Calculated properties

Q: What does DFT-LDA give for ZnIn3PTe4 (P1) (remark: doubtful: it includes the strain energy of another functional's geometry)?
A: The energy of formation is -0.31 eV per atom.

Q: What does MS-B86bl give for SrFe2Sb2 (P-3m1, No. 164)?
A: The energy of formation is -0.16 eV per atom.

Q: What does DFT-LDA give for SbPTeSe2 (Cm, No. 8) (remark: doubtful: it includes the strain energy of another functional's geometry)?
A: The energy of formation is -0.03 eV per atom.

Q: What does DFT-LDA give for Pb3ZnSeTe3 (Pm)?
A: The energy of formation is -0.26 eV per atom.

Q: What does r²SCAN give for CsAuMnTe2 (Cmme, No. 67) (remark: not the ground state)?
A: The energy of formation is -0.75 eV per atom.

Task: estimate the r²SCAN result for CsBiS2 (R-3m, No. 166).
Answer: energy of formation -0.90 eV per atom

Task: estimate the HSE result for TiPt2Al (Fm-3m, No. 225).
Answer: energy of formation -1.08 eV per atom

Q: What does HSE06+D3(BJ) give for ordered LaTe0.25Se0.75At (Cm, No. 8)?
A: The energy of formation is -1.96 eV per atom.

Task: estimate the WC result for MgHfO3 (R32) (remark: doubtful: it includes the strain energy of another functional's geometry).
Answer: energy of formation -3.08 eV per atom

Q: What does r2SCAN+D4 give for LiBaSeH (P4/nmm, No. 129)?
A: The energy of formation is -1.29 eV per atom.

Q: What does WC give for SrCaMgS3 (C2/c, No. 15)?
A: The energy of formation is -1.92 eV per atom.

Q: What does LAK give for Fr2MnCl6 (Fm-3m, No. 225) (remark: doubtful: it includes the strain energy of another functional's geometry)?
A: The energy of formation is -1.79 eV per atom.

Task: estimate the GGA-PBEsol result for In6N3S2O (C2/m).
Answer: energy of formation -0.12 eV per atom

Q: What does SevenNet-l3i5 (machine-learned potential) give for ordered Cs0.5Na0.5MgSb (P-3m1, No. 164)?
A: The energy of formation is -0.49 eV per atom.

Q: What does GGA-PBEsol give for Zr2Cu3Ga (R-3m, No. 166)?
A: The energy of formation is -0.28 eV per atom.

Task: estimate the DFT-LDA result for ReNiPdSe6 (P312, No. 149) (remark: doubtful: it includes the strain energy of another functional's geometry).
Answer: energy of formation -0.12 eV per atom

Task: estimate the PET-OMat-S (machine-learned potential) result for Ag3Al5 (P4mm).
Answer: energy of formation -0.03 eV per atom

Task: estimate the HSE result for Hg3BeSe2Te2 (R3m).
Answer: energy of formation -0.26 eV per atom

Q: What does r²SCAN give for HfNb3Ru2Zn2 (I4mm)?
A: The energy of formation is -0.18 eV per atom.

Task: estimate the MACE-MPA-0 (machine-learned potential) result for Li2HgSnSeTe3 (Cm, No. 8).
Answer: energy of formation -0.55 eV per atom

Task: estimate the MACE-MPA-0+D3(BJ) (machine-learned potential) result for SnGe2S6 (C2/c, No. 15).
Answer: energy of formation -0.40 eV per atom

Task: estimate the MS0 result for ordered Ta0.5Nb0.5Au (P4/mmm, No. 123).
Answer: energy of formation -0.23 eV per atom

Task: estimate the GGA-PBEsol result for TaZrCGe (P-6m2, No. 187).
Answer: energy of formation -0.75 eV per atom

Q: What does SevenNet-0 (machine-learned potential) give for V2CGe (C2/m, No. 12) (remark: doubtful)?
A: The energy of formation is -0.55 eV per atom.